Computed values

We ran GGA-PBE on Ruddlesden-Popper Sr2MnO4 (+1.6% equibiaxial strain in (001)) and found that its (001) out-of-plane strain is -1.051 %.